formula & system & functional & remark & result \\
\hline
hydrolytic Si–N scission mediated by aqueous H3PO4 in a Si(NHSiH3)2(OH)-NHSiH3 cluster representing silicon nitride & 3 further explicit waters, etchant at 1 mol/L, associative path & PBE0-D3(BJ)/SMD//B3LYP-D4 & this method missed its lab check; ωB97M-V's Si-N barriers are far below those from measured etch rates & maximum Gibbs energy rise from the reactants or any minimum to a later transition state at 25 °C 56.4 kJ mol⁻¹; log10 of the pseudo-first-order Eyring rate constant per bond in s⁻¹ at 25 °C and 1 mol/L etchant 2.9 \\
neutral Ca atom interacting with a neutral Nb atom in vacuum & lowest electronic state found, spin-unrestricted & scalar-relativistic Hartree-Fock & unlike r2SCAN's & 2M_S at R = 0.25 Å 1; 2M_S at R = 1.3 Å 5; 2M_S at R = 1.4 Å 5; 2M_S at R = 1.5 Å 5; 2M_S at R = 1.6 Å 5 \\
chlorine interstitial in low-density a-InGaZnO4 with a density of 4.75 g cm⁻³ & at a site where it rests at charge -1 as a chloride ion, with Cl bonded to Zn at 2.39 Å, In at 2.54 Å, Fermi level at the conduction band minimum, against ½Cl2 & HSE06 hybrid DFT & a learned potential made the glass; not checked against measurements; one site in one model; includes a lasting rearrangement of the glass & formation energy of the defect in the -1 charge state -2.48 eV \\
ε-InAu3 & r2SCAN structure, axes a < c < b & DFT (PBEsol) & - & mean Fermi velocity vF 12.3 ×10⁵ m/s \\